Task: estimate the MS2 result for AgAlGaPd6 (No. 42).
Answer: DOS within ~0.4 eV of EF 0.377 states/eV per atom

Task: estimate the OFR2 result for Ti2Ag (I4/mmm).
Answer: DOS within ~0.4 eV of EF 0.781 states/eV per atom

Task: estimate the GFN1-xTB (tight binding) result for Ga substituting for Ge in GeSi6C (R3m) (1 in 4).
Answer: DOS within ~0.4 eV of EF 0.177 states/eV per atom

Q: What does r²SCAN give for Ni2Pd9Te (No. 123) (remark: doubtful: the run may have ended in a false, metastable or unconverged electronic or spin state)?
A: The DOS within ~0.4 eV of EF is 1.098 states/eV per atom, the near-EF spin polarization is -43.42 % and the maximum local spin moment is 1.047 Bohr magnetons.

Q: What does r²SCAN+SOC give for Li on the Mg site (LiMg) in Au2MgY (No. 194) (substitution level 1/8)?
A: The DOS within ~0.4 eV of EF is 0.497 states/eV per atom.

Task: estimate the HSE12s result for Pb substituting for Co in C15 TiCo2 (Fd-3m) (1 in 16) (remark: doubtful: the cell isn't fully relaxed).
Answer: DOS within ~0.4 eV of EF 0.462 states/eV per atom, near-EF spin polarization -9.37 %, total magnetic moment per cell 13.12 Bohr magnetons and maximum local spin moment 2.255 Bohr magnetons

Q: What does r²SCAN give for a neutral Pd-on-Cu antisite (PdCu) in CuPdScSn (No. 216) (32-atom supercell)?
A: The DOS within ~0.4 eV of EF is 0.364 states/eV per atom.

Task: estimate the r²SCAN result for CaGa5Pt (No. 123).
Answer: DOS within ~0.4 eV of EF 0.280 states/eV per atom

Task: estimate the r²SCAN+SOC result for Ag on the Au site (AgAu) in Au2In3 (No. 164) (x_Ag = 16.7%).
Answer: DOS within ~0.4 eV of EF 0.342 states/eV per atom

Q: What does rMS-RPBEl give for P on the As site (PAs) in luzonite (AsCu3S4) (substitution level 1/4) (remark: doubtful: the average over energy may be far from the value at the Fermi level itself, and can even change the other way)?
A: The DOS within ~0.4 eV of EF is 0.153 states/eV per atom.

Q: What does PBEsol give for an atomically thin sheet of HfSe3Te3Zr2?
A: The DOS within ~0.4 eV of EF is 0.228 states/eV per atom.

Task: estimate the HSE12 result for Cd on the Au site (CdAu) in Au4Yb (No. 12) (substitution level 1/24).
Answer: DOS within ~0.4 eV of EF 0.263 states/eV per atom